Computed values

hexagonal Al3Mo (space group P63/mmc) by HSE06 hybrid DFT -> electronic density of states near the Fermi level (within about 0.2 eV) 0.549 states/eV per atom
cubic AlLu3C (space group Pm-3m), on the lattice of Sc3AlC by DFT-LDA -> electronic density of states near the Fermi level (within about 0.2 eV) 0.278 states/eV per atom
ZrTiAg2Cu2In2 (space group P-4m2), on the lattice of ZrTiPd2Cu2In2 by DFT (PBEsol) -> electronic density of states near the Fermi level (within about 0.2 eV) 0.442 states/eV per atom
orthorhombic AuIrMoV (space group Pmmm) by DFT (PBEsol) -> electronic density of states near the Fermi level (within about 0.2 eV) 0.722 states/eV per atom, Fermi velocity averaged over the Fermi surface 3.797 10⁵ m/s, Voigt–Reuss–Hill shear modulus 145.8 GPa, E_Hill 371.7 GPa, free-carrier plasma energy averaged over all directions 5.311 eV, directionally averaged resistivity–mean free path product 9.314 10⁻¹⁶ Ω m²
tetragonal GaCuBaSi2 (space group I-4m2) by DFT (PBEsol) -> electronic density of states near the Fermi level (within about 0.2 eV) 0.212 states/eV per atom, Voigt–Reuss–Hill shear modulus 45.38 GPa, E_Hill 113.7 GPa, elastic stiffness constant C11 127.0 GPa, elastic stiffness constant C12 47.39 GPa, elastic stiffness constant C13 51.77 GPa
hexagonal NiRu5 (space group P-6m2), on the lattice of Ru5Pt by r2SCAN meta-GGA -> electronic density of states near the Fermi level (within about 0.2 eV) 1.028 states/eV per atom, free-carrier plasma energy averaged over all directions 6.775 eV, basal-plane Drude plasma energy ħω_p 7.279 eV, Drude plasma energy ħω_p along the c axis 5.633 eV, directionally averaged resistivity–mean free path product 5.784 10⁻¹⁶ Ω m², (ρλ)_ab 5.102 10⁻¹⁶ Ω m²
hexagonal Al2NiAuTi2 (space group P-6m2) by DFT-LDA -> electronic density of states near the Fermi level (within about 0.2 eV) 0.932 states/eV per atom
Ni2PtMn (space group P4/mmm) by optB88-vdW -> electronic density of states near the Fermi level (within about 0.2 eV) 0.983 states/eV per atom, Fermi velocity averaged over the Fermi surface 2.816 10⁵ m/s, spin polarization ratio near the Fermi energy 7.08 %, maximum site-projected spin moment 3.368 μ_B
orthorhombic IrCoRuW (space group Pmmm) by MS-B86bl -> electronic density of states near the Fermi level (within about 0.2 eV) 0.427 states/eV per atom, Fermi velocity averaged over the Fermi surface 5.193 10⁵ m/s
trigonal ordered Hf1.5Zr0.5OS (space group P3m1) by WC -> electronic density of states near the Fermi level (within about 0.2 eV) 0.356 states/eV per atom
tetragonal Pd2TiLa (space group P4/mmm), on the lattice of LaScPd2 by rev-vdW-DF2 -> electronic density of states near the Fermi level (within about 0.2 eV) 1.215 states/eV per atom
trigonal Al2Si (space group P-3m1) by DFT-LDA -> electronic density of states near the Fermi level (within about 0.2 eV) 0.345 states/eV per atom, Fermi velocity averaged over the Fermi surface 10.36 10⁵ m/s